We ran MACE-MPA-0 (machine-learned potential) on Cd1 Mg3 O6 Zn2 (No. 156) and found that its single-crystal elastic constant C44 is 32.97 GPa and its polycrystalline Poisson's ratio ν (Hill average) is 0.350.
We ran PET-OMat-S (machine-learned potential) on Ag1 Cu1 Ni1 Sn1 (No. 31) (remark: without LO-TO splitting) and found that its highest-frequency Γ mode without LO–TO splitting is 196 1/cm.
We ran DFT-LDA on C substituting for N (C_{N}) (site 5 of 8) in ordered Ge1.5Si1.5N4 (No. 9) (substitution level 1/16) (remark: doubtful: it includes the strain energy of another functional's geometry) and found that its substitution energy is 3.81 eV.
We ran WC on the Al1 B1 Sb2 (11-20) surface (No. 160) (6.0 Å thick layer) and found that its theoretical bandgap energy is 0.00 eV.